Relaxed structures from a DFT study of interstitial Be at the In core of the 30° Shockley partial in InP (F-43m)

They can include metastable forms and reference structures, such as a clean host or a free molecule. Learned potentials proposed many of the starting structures, and made any amorphous part.

The defect in the dipole's cell (BeIn288P288, charge +1, net moment 1 μB), relaxed in r2SCAN:
577
Lattice="22.3452 -20.4671 0.9988 21.172 20.4671 -0.9253 0 0 16.707" pbc="T T T"
P 13.005 9.795 -0.401
In 27.545 7.219 -0.252
P 27.514 9.773 -0.25
In 15.43 10.645 -0.275
In 29.913 10.629 -0.337
P 15.458 13.212 -0.255
In 17.966 3.837 -0.15
P 17.892 6.39 -0.222
P 25.141 6.372 -0.192
In 20.311 7.226 -0.186
P 20.284 9.781 -0.2
In 22.697 10.627 -0.195
P 22.7 13.183 -0.154
In 17.888 14.044 -0.167
In 25.106 14.033 -0.189
In 25.211 3.818 -0.134
P 17.961 16.604 -0.072
P 25.132 16.588 -0.104
In 15.859 0.441 0.041
In 22.942 0.412 0.021
In 20.386 17.47 -0.048
P 13.522 -0.483 0.148
P 18.296 -3.836 0.213
In 20.703 -2.987 0.176
In 28.006 -2.976 0.234
In 13.55 -3.039 0.302
P 30.532 -7.222 0.396
P 32.98 -3.733 0.368
In 11.179 -6.575 0.493
In 32.949 -6.316 0.485
P 11.228 -4.059 0.504
P 8.741 -7.296 0.628
In 6.349 -3.011 0.749
In 35.416 -2.939 0.861
P 6.394 -0.447 0.883
In 4.061 0.467 1.004
P 42.935 -0.436 1.106
In 40.534 0.426 1.166
P 35.634 -0.408 1.305
P 4.407 3.002 1.257
In 6.86 3.832 1.315
P 6.921 6.39 1.429
In 35.933 3.886 1.529
P 9.976 -0.642 1.643
P 35.97 6.434 1.569
In 9.359 7.207 1.623
P 11.892 2.92 1.726
P 33.522 3.128 1.687
In 31.153 7.261 1.69
P 31.137 9.81 1.731
In 11.793 10.674 1.669
P 14.242 6.385 1.769
P 28.763 6.383 1.827
P 16.649 9.794 1.825
In 26.312 10.624 1.846
In 14.301 3.827 1.85
In 28.821 3.827 1.877
P 21.523 6.375 1.909
In 16.666 7.234 1.855
In 23.934 7.222 1.898
P 23.904 9.777 1.89
In 19.072 10.632 1.886
P 19.091 13.191 1.923
P 26.307 13.179 1.885
In 21.506 14.043 1.942
P 31.271 -0.46 1.972
P 19.182 2.976 1.959
P 26.426 2.968 1.955
In 21.594 3.821 1.973
P 21.565 16.602 2.036
In 23.977 17.467 2.009
P 24.181 -0.444 2.105
In 19.349 0.426 2.138
In 26.578 0.416 2.051
P 16.949 -0.429 2.191
In 12.245 0.408 2.151
In 33.511 0.657 2.242
P 19.52 -17.485 2.308
In 21.931 -16.621 2.261
P 22.003 -14.063 2.345
In 21.997 -6.394 2.345
P 21.931 -3.838 2.268
In 17.103 -2.983 2.306
In 24.344 -2.995 2.272
In 17.201 -13.193 2.409
In 24.42 -13.212 2.35
P 24.445 -10.653 2.38
P 17.203 -10.641 2.436
In 19.612 -9.794 2.384
In 26.866 -9.809 2.424
P 19.585 -7.239 2.366
P 26.858 -7.248 2.391
P 14.71 -3.852 2.417
P 29.236 -3.838 2.359
In 31.657 -2.963 2.398
In 14.754 -6.409 2.456
In 29.279 -6.398 2.465
In 9.965 -3.108 2.487
P 31.726 -10.683 2.566
In 12.377 -9.828 2.575
P 12.359 -7.278 2.618
P 34.162 -7.215 2.602
In 7.536 -6.444 2.724
In 36.597 -6.402 2.834
P 7.561 -3.892 2.786
In 7.823 0.426 2.814
P 36.659 -3.84 2.931
In 39.107 -3.014 3.027
P 2.967 -0.44 3.108
In 0.578 0.434 3.164
P 39.364 -0.464 3.254
In 36.983 0.38 3.377
P 8.134 2.927 3.387
P 37.094 2.958 3.587
P 10.583 6.31 3.734
In 34.779 7.265 3.674
In 10.592 3.724 3.753
In 32.363 3.991 3.797
P 32.346 6.514 3.798
In 12.999 7.214 3.84
P 13.004 9.789 3.777
In 29.931 10.644 3.832
In 27.556 7.234 3.918
P 27.527 9.788 3.924
In 15.43 10.636 3.908
P 15.455 13.201 3.935
P 15.525 2.97 3.976
P 30.024 2.973 3.961
In 17.951 3.82 4.032
In 25.216 3.821 4.038
P 17.884 6.379 3.956
P 25.153 6.376 3.983
In 20.305 7.223 3.992
P 20.285 9.781 3.976
In 22.699 10.632 3.981
P 22.714 13.192 4.021
In 17.883 14.034 4.016
In 25.124 14.049 3.987
In 30.077 0.401 4.062
P 22.816 2.968 4.067
P 17.949 16.592 4.118
P 25.189 16.611 4.071
In 20.369 17.459 4.136
P 27.708 -0.461 4.191
P 20.587 -0.438 4.212
In 15.663 0.425 4.243
In 22.981 0.417 4.189
P 23.126 -17.476 4.346
In 18.318 -16.627 4.409
In 25.549 -16.614 4.351
P 25.627 -14.057 4.443
In 20.798 -13.21 4.439
P 23.207 -7.246 4.443
P 25.561 -3.851 4.382
P 18.32 -3.842 4.387
In 20.722 -2.991 4.351
In 27.978 -3.003 4.417
P 13.224 -0.438 4.377
P 18.388 -14.067 4.484
In 28.052 -13.212 4.509
P 20.812 -10.651 4.471
P 28.09 -10.649 4.524
In 16.004 -9.801 4.536
In 23.227 -9.804 4.465
P 15.977 -7.25 4.528
In 18.38 -6.396 4.457
In 25.626 -6.408 4.467
P 32.99 -3.732 4.549
In 13.478 -2.989 4.484
P 13.605 -10.661 4.632
In 30.518 -9.8 4.635
P 30.533 -7.224 4.572
In 11.117 -6.366 4.679
In 32.953 -6.321 4.664
P 11.06 -3.774 4.697
P 8.737 -7.269 4.802
In 6.435 -3.005 4.917
In 35.454 -2.975 5.028
P 6.731 -0.443 5.007
In 4.285 0.425 5.147
In 33.565 0.656 5.076
P 42.889 -0.448 5.302
In 40.508 0.43 5.374
P 4.442 2.98 5.423
P 35.816 -0.465 5.516
In 6.882 3.814 5.473
P 6.931 6.378 5.593
In 35.949 3.883 5.692
P 35.977 6.43 5.752
In 9.363 7.205 5.793
In 11.794 10.673 5.846
P 11.84 2.885 5.933
P 33.541 3.114 5.878
In 31.134 7.296 5.902
P 31.131 9.836 5.921
In 14.272 3.796 6.039
In 28.805 3.834 6.033
P 14.228 6.361 5.951
P 28.756 6.39 6.007
In 16.655 7.22 6.033
P 16.645 9.783 6.006
In 26.311 10.618 6.021
P 19.189 2.975 6.132
P 26.415 2.969 6.137
In 21.6 3.819 6.147
P 21.526 6.374 6.083
In 23.937 7.219 6.071
P 23.903 9.774 6.065
In 19.07 10.625 6.063
P 19.093 13.185 6.102
P 26.3 13.171 6.066
In 21.509 14.042 6.116
P 31.404 -0.394 6.161
P 21.572 16.601 6.207
In 23.983 17.475 6.169
P 24.148 -0.45 6.309
P 16.973 -0.437 6.289
In 19.368 0.425 6.275
In 26.531 0.418 6.271
In 21.924 -16.617 6.441
P 19.51 -17.482 6.488
P 21.999 -14.06 6.523
In 24.415 -13.202 6.529
In 21.993 -6.398 6.528
P 14.712 -3.859 6.543
P 21.924 -3.842 6.456
P 29.25 -3.822 6.532
In 17.104 -2.99 6.463
In 24.336 -3.001 6.456
In 17.208 -13.193 6.584
P 17.203 -10.641 6.621
P 24.445 -10.645 6.557
In 19.612 -9.796 6.566
In 26.868 -9.802 6.604
P 19.581 -7.24 6.551
P 26.863 -7.24 6.568
In 14.761 -6.414 6.614
In 29.287 -6.388 6.64
In 31.669 -2.93 6.57
In 12.104 0.401 6.572
P 31.728 -10.685 6.742
In 12.379 -9.828 6.711
P 12.363 -7.281 6.708
P 34.161 -7.216 6.782
In 7.531 -6.462 6.913
In 9.928 -3.107 6.926
In 36.596 -6.405 7.024
P 7.53 -3.914 7.006
P 36.65 -3.842 7.135
In 39.099 -3.021 7.218
P 2.997 -0.429 7.204
In 7.68 0.444 7.239
In 0.601 0.435 7.298
P 39.357 -0.47 7.476
In 36.995 0.417 7.632
P 8.09 2.963 7.589
P 9.932 -0.633 7.75
P 37.097 2.981 7.773
In 10.56 3.745 7.949
P 10.574 6.324 7.914
In 34.778 7.287 7.85
In 32.341 3.959 7.987
P 32.358 6.487 7.979
In 12.995 7.219 8.017
P 13.005 9.793 7.954
In 29.912 10.631 8.026
P 15.554 2.975 8.149
P 29.994 3.003 8.138
P 17.893 6.389 8.132
In 27.545 7.221 8.104
P 27.514 9.774 8.104
In 15.431 10.64 8.088
P 15.46 13.207 8.122
In 30.11 0.452 8.235
P 22.808 2.964 8.25
In 17.967 3.837 8.203
In 25.21 3.817 8.224
P 25.142 6.371 8.164
In 20.312 7.225 8.166
P 20.284 9.781 8.153
In 22.698 10.626 8.157
P 22.701 13.182 8.199
In 17.89 14.037 8.195
In 25.107 14.032 8.164
P 25.132 16.587 8.249
In 33.505 0.667 8.327
P 17.963 16.596 8.299
In 20.388 17.467 8.313
P 27.755 -0.456 8.361
P 20.541 -0.433 8.402
In 15.86 0.441 8.394
In 22.946 0.412 8.389
P 23.135 -17.477 8.515
In 25.561 -16.616 8.511
In 20.704 -2.986 8.532
P 13.523 -0.483 8.501
In 18.33 -16.622 8.596
P 25.631 -14.059 8.61
In 20.801 -13.209 8.621
P 20.817 -10.651 8.649
In 23.231 -9.802 8.645
P 23.214 -7.245 8.62
In 18.366 -6.391 8.637
In 25.631 -6.403 8.645
P 18.297 -3.834 8.568
P 25.571 -3.846 8.559
In 27.989 -3.003 8.596
P 18.391 -14.065 8.663
In 28.06 -13.223 8.677
P 28.092 -10.656 8.699
In 15.99 -9.794 8.714
P 15.958 -7.239 8.709
P 30.529 -7.226 8.749
P 32.974 -3.732 8.724
In 13.55 -3.038 8.656
P 13.579 -10.629 8.81
In 30.517 -9.803 8.811
In 11.179 -6.573 8.848
In 32.947 -6.322 8.84
P 11.229 -4.057 8.858
P 8.741 -7.294 8.985
In 6.35 -3.012 9.101
In 35.422 -2.949 9.216
P 6.394 -0.448 9.236
In 4.061 0.467 9.359
P 42.947 -0.44 9.479
In 40.554 0.428 9.565
P 4.408 3.002 9.611
P 35.63 -0.402 9.705
In 6.86 3.833 9.669
P 6.922 6.391 9.784
In 35.926 3.865 9.88
P 35.965 6.414 9.92
P 9.976 -0.642 9.994
P 33.533 3.005 10.049
In 9.36 7.208 9.978
In 11.795 10.678 10.023
P 11.891 2.921 10.079
P 14.243 6.385 10.123
In 31.144 7.274 10.09
P 31.135 9.818 10.102
In 14.301 3.827 10.204
In 28.808 3.834 10.247
P 28.757 6.388 10.189
In 16.667 7.231 10.21
P 16.652 9.791 10.184
P 23.903 9.778 10.243
In 19.075 10.63 10.241
In 26.31 10.625 10.2
P 26.307 13.18 10.238
P 31.392 -0.398 10.338
P 19.181 2.975 10.313
P 26.42 2.967 10.317
In 21.593 3.821 10.328
P 21.522 6.375 10.263
In 23.933 7.222 10.252
P 19.095 13.188 10.283
In 21.509 14.041 10.298
P 21.569 16.599 10.394
In 23.981 17.466 10.364
P 16.947 -0.429 10.546
P 24.187 -0.444 10.478
In 12.245 0.409 10.504
In 19.348 0.425 10.495
In 26.585 0.417 10.459
In 21.938 -16.62 10.617
P 21.931 -3.839 10.625
In 24.344 -2.996 10.634
P 19.525 -17.482 10.669
P 22.005 -14.062 10.701
In 24.422 -13.21 10.705
P 24.447 -10.65 10.735
In 19.609 -9.798 10.739
P 19.584 -7.242 10.72
P 26.863 -7.242 10.745
In 21.996 -6.395 10.702
P 29.244 -3.824 10.714
In 17.103 -2.983 10.661
In 17.199 -13.203 10.761
P 17.2 -10.649 10.789
In 26.868 -9.804 10.778
In 14.754 -6.409 10.811
In 29.285 -6.388 10.818
P 14.71 -3.852 10.771
In 9.965 -3.107 10.84
In 31.661 -2.933 10.754
P 31.728 -10.681 10.922
In 12.378 -9.826 10.932
P 12.359 -7.277 10.973
P 34.162 -7.21 10.958
In 7.535 -6.442 11.08
P 7.562 -3.89 11.14
In 36.59 -6.377 11.199
In 7.825 0.427 11.166
P 36.636 -3.805 11.317
In 39.094 -3.014 11.389
In 33.569 0.644 11.423
P 2.974 -0.441 11.467
In 0.588 0.436 11.531
P 39.326 -0.459 11.633
P 8.135 2.928 11.74
In 36.96 0.424 11.843
P 37.1 2.989 11.95
In 34.779 7.252 12.03
In 10.593 3.726 12.107
P 10.584 6.311 12.088
P 13.005 9.792 12.131
In 32.376 3.918 12.204
P 32.363 6.45 12.16
In 13 7.217 12.193
In 29.926 10.651 12.197
P 15.524 2.97 12.329
P 30.016 2.97 12.32
P 17.885 6.376 12.31
P 25.148 6.378 12.338
In 20.305 7.221 12.346
In 27.549 7.238 12.28
P 20.286 9.779 12.33
P 27.524 9.791 12.28
In 15.428 10.644 12.261
In 22.7 10.631 12.335
P 15.454 13.211 12.288
In 25.126 14.049 12.341
P 22.812 2.968 12.423
In 17.95 3.819 12.386
In 25.211 3.824 12.399
P 22.716 13.191 12.376
In 17.883 14.041 12.372
P 25.193 16.611 12.425
In 30.194 0.407 12.506
P 17.945 16.599 12.476
In 20.368 17.459 12.49
P 20.584 -0.44 12.569
P 27.797 -0.444 12.564
In 15.659 0.424 12.596
In 22.977 0.417 12.552
P 23.131 -17.474 12.704
In 25.553 -16.612 12.706
P 18.319 -3.845 12.742
P 25.577 -3.841 12.739
In 20.72 -2.992 12.708
P 13.221 -0.438 12.73
In 18.33 -16.617 12.769
P 18.389 -14.061 12.84
P 25.629 -14.054 12.798
In 20.8 -13.205 12.795
P 20.815 -10.647 12.826
In 23.23 -9.798 12.82
P 23.214 -7.24 12.797
In 18.378 -6.4 12.812
In 25.635 -6.398 12.824
In 13.477 -2.989 12.838
In 27.996 -2.991 12.784
In 28.054 -13.207 12.863
P 28.092 -10.644 12.878
In 16.001 -9.809 12.89
P 15.976 -7.257 12.882
P 30.533 -7.217 12.926
P 32.979 -3.727 12.895
P 13.602 -10.674 12.985
In 30.518 -9.793 12.99
In 11.116 -6.365 13.034
In 32.95 -6.31 13.017
P 11.059 -3.774 13.051
P 8.735 -7.264 13.16
In 6.436 -3.002 13.27
In 35.4 -2.874 13.394
P 6.738 -0.442 13.361
In 4.293 0.426 13.502
P 42.88 -0.447 13.658
In 40.498 0.431 13.746
P 4.446 2.981 13.777
In 6.885 3.817 13.826
P 35.511 -0.322 13.863
P 6.934 6.38 13.946
Be 33.583 0.69 13.987
In 35.896 3.848 14.055
P 35.957 6.401 14.108
In 9.365 7.209 14.146
P 33.567 2.847 14.194
In 11.796 10.681 14.198
P 11.84 2.886 14.286
P 14.228 6.362 14.304
In 31.147 7.273 14.258
P 31.134 9.817 14.27
In 14.272 3.797 14.393
In 28.804 3.835 14.396
P 21.524 6.374 14.438
P 28.757 6.39 14.358
In 16.655 7.221 14.385
In 23.933 7.221 14.427
P 16.646 9.784 14.355
P 23.901 9.775 14.42
In 19.07 10.626 14.415
In 26.308 10.62 14.377
P 26.3 13.173 14.421
P 31.689 -0.282 14.52
P 19.187 2.974 14.486
P 26.415 2.966 14.488
In 21.597 3.82 14.502
P 19.095 13.186 14.453
In 21.51 14.042 14.469
In 23.985 17.476 14.522
P 16.967 -0.439 14.641
In 19.361 0.424 14.627
In 26.56 0.413 14.628
P 21.575 16.601 14.558
P 24.167 -0.446 14.658
P 19.515 -17.48 14.846
In 21.927 -16.612 14.797
P 21.929 -3.841 14.809
In 17.102 -2.992 14.816
In 24.342 -2.997 14.812
P 22.003 -14.055 14.877
In 17.189 -13.212 14.942
In 24.418 -13.194 14.883
P 24.453 -10.635 14.91
In 19.605 -9.801 14.92
P 19.581 -7.244 14.905
P 26.883 -7.221 14.922
In 21.994 -6.398 14.882
P 14.71 -3.863 14.896
P 29.298 -3.778 14.888
In 31.718 -2.834 14.92
In 12.103 0.401 14.926
P 17.196 -10.655 14.975
In 26.876 -9.786 14.958
In 14.759 -6.418 14.967
In 29.309 -6.351 14.995
P 31.73 -10.681 15.094
In 12.377 -9.834 15.064
P 12.361 -7.286 15.06
P 34.161 -7.208 15.132
In 7.529 -6.457 15.269
In 9.929 -3.106 15.281
In 36.588 -6.369 15.362
P 7.53 -3.909 15.362
P 36.633 -3.8 15.464
In 39.085 -2.99 15.565
P 3.001 -0.429 15.555
In 0.606 0.435 15.646
In 7.683 0.445 15.594
P 39.261 -0.434 15.807
In 36.858 0.452 15.927
P 8.091 2.964 15.943
P 9.933 -0.633 16.106
P 37.091 3.001 16.128
In 32.39 3.846 16.246
In 34.76 7.274 16.202
In 10.561 3.746 16.303
P 10.575 6.325 16.267
P 32.366 6.406 16.305
In 12.996 7.221 16.37
In 30.231 0.453 16.509
P 15.553 2.975 16.502
P 30.008 2.997 16.48
P 22.808 2.965 16.601
P 20.538 -0.434 16.75
P 27.829 -0.429 16.691
P 23.138 -17.476 16.868
In 18.322 -16.617 16.946
In 25.562 -16.614 16.864
P 25.587 -3.835 16.91
P 18.39 -14.061 17.018
P 25.632 -14.057 16.962
In 20.799 -13.205 16.973
In 28.061 -13.221 17.029
P 20.819 -10.648 17.002
In 23.234 -9.797 16.997
P 23.22 -7.239 16.972
In 18.364 -6.393 16.989
In 25.639 -6.393 16.996
P 28.093 -10.654 17.051
In 15.986 -9.8 17.067
P 15.956 -7.244 17.062
P 13.576 -10.639 17.162
In 30.518 -9.799 17.162
